First-principles data

HSE03 run on C2 Ge1 Sc6 Si1 in Fm-3m, cubic, +1.6% (001) biaxial strain finished: mean density of states in a window of roughly ±0.2 eV centred on E_F = 0.428 states/eV per atom, E_strain = 7.813 meV per atom, avg. in-plane stress (+ = tension) = 4.335 GPa
LDA run on Ge4Sn in C2/m finished: mean density of states in a window of roughly ±0.2 eV centred on E_F = 0.020 states/eV per atom
WC run on Cu4Si in Cmmm finished: mean density of states in a window of roughly ±0.2 eV centred on E_F = 0.349 states/eV per atom
vdW-DF-cx run on TaNb2Rh3 in P4/mmm finished: mean density of states in a window of roughly ±0.2 eV centred on E_F = 0.796 states/eV per atom
LDA run on TiTaAl2 in P2/m finished: mean density of states in a window of roughly ±0.2 eV centred on E_F = 0.898 states/eV per atom, average Fermi velocity = 2.924 10⁵ m/s
HSE06 run on L21 CrCo2Al, +1% (001) biaxial strain finished: mean density of states in a window of roughly ±0.2 eV centred on E_F = 0.309 states/eV per atom, electron spin polarization in an energy window around E_F = 66.90 %, largest local spin magnetic moment μ_spin = 1.192 μB, E_strain = 1.812 meV per atom, avg. in-plane stress (+ = tension) = 2.643 GPa
HSE06 run on Au1 In3 Sr2 in Cm, monoclinic finished: mean density of states in a window of roughly ±0.2 eV centred on E_F = 0.374 states/eV per atom
GGA-PBEsol run on Mo5 Pt1 in Cmmm, orthorhombic, at the lattice parameters of V5Pt finished: mean density of states in a window of roughly ±0.2 eV centred on E_F = 0.949 states/eV per atom
r2SCAN+SOC run on Ca1 La1 Zn1 in I4mm, tetragonal finished: mean density of states in a window of roughly ±0.2 eV centred on E_F = 0.866 states/eV per atom, average Fermi velocity = 2.858 10⁵ m/s
LDA+SOC run on Hf1 N1 Pt1 Zr1 in P-6m2, hexagonal finished: mean density of states in a window of roughly ±0.2 eV centred on E_F = 0.742 states/eV per atom
GGA-PBEsol run on Y2AuAg in Fm-3m finished: mean density of states in a window of roughly ±0.2 eV centred on E_F = 0.619 states/eV per atom, average Fermi velocity = 4.304 10⁵ m/s, direction-averaged Drude plasma frequency = 4.370 eV, mean ρ_0 × λ over crystal directions = 14.90 10⁻¹⁶ Ω m²
r2SCAN+SOC run on O4 Pt1 Ru1 in Cmmm, orthorhombic, +2.4% (001) biaxial strain finished: mean density of states in a window of roughly ±0.2 eV centred on E_F = 0.540 states/eV per atom, E_strain = 15.14 meV per atom, avg. in-plane stress (+ = tension) = 9.132 GPa
HSE06 run on Cu3 Ga2 Y1 in Cmmm, orthorhombic finished: mean density of states in a window of roughly ±0.2 eV centred on E_F = 0.313 states/eV per atom
BEEF-vdW run on 3R-NbSe2 in R3m, rhombohedral finished: mean density of states in a window of roughly ±0.2 eV centred on E_F = 0.967 states/eV per atom, average Fermi velocity = 2.155 10⁵ m/s
HISS run on Nb1 Si1 Ta1 in Fmmm, orthorhombic finished: mean density of states in a window of roughly ±0.2 eV centred on E_F = 0.373 states/eV per atom
HSE06 run on In5N4P in R3m finished: mean density of states in a window of roughly ±0.2 eV centred on E_F = 0.059 states/eV per atom